DFT results

At the DFT-PBEsol level, In8Ge3 (C2/m) (+3.6% biaxial strain in the (001) plane, other dimensions held) (remark: doubtful) shows a DOS within ~0.4 eV of EF of 0.481 states/eV per atom and an E_strain of 19.70 meV per atom.
At the DFT-r2SCAN level, 2H delafossite AlCuO₂ (+1.5% isotropic strain within the (101̄0) plane) shows an E_strain of 6.485 meV per atom and a half-trace of the in-plane stress tensor (compression negative) of 7.107 GPa.
At the DFT-r2SCAN level, TaSi₇C₈ (P3m1) shows a ρ_calc of 4.547 g/cc, an average distance from each atom to its closest neighbor of 1.902 angstrom, a unit cell dimension a of 3.108 angstrom, a unit-cell parameter c of 20.68 angstrom and a Ta-site bond length averaged over the 4 nearest neighbours of 2.066 angstrom.
At the MACE-MPA-0 (machine-learned potential) level, Ti3V2Co3 (Immm) (remark: without LO-TO splitting) shows a highest phonon wavenumber at q = 0 (without LO–TO splitting) of 281 cm-1.
According to HISS+SOC, LiAuPd₆ (P4/mmm) has a DOS within ~0.2 eV of EF of 0.664 states/eV per atom.
According to DFT-r2SCAN, Pb5CdSe3Te3 (P3m1) has a calculated lowest direct bandgap of 0.903 eV.
According to vdW-DF, kesterite-type ZnCu₂GeTe₄ (uniaxial strain ∥ [001]: +1.5%) has an average volume per atom of 31.0 Å³ per atom.
According to r2SCAN+rVV10, Sn₃WS₃Se₅ (Pm) has an average volume per atom of 24.7 Å³ per atom.
According to rSCAN, Pt₆NiFe (I4/mmm) (remark: doubtful: it includes the strain energy of another functional's geometry) has a formation enthalpy of -0.20 eV per atom.
According to r2SCAN+D3(BJ)-ATM, WVS₃Se (P3m1) (pressurized to 2 GPa) has a net spin moment of 0.15 μ_B/atom.
At the evGW@r2SCAN level, Ge₂Sn₃ZnO₆ (P4mm) (pressurized to 2 GPa) shows a calculated lowest direct bandgap of 1.838 eV.
At the DFT-HSE06 level, FeBr₃ (R3̄) shows a calculated band gap Eg of 2.44 eV.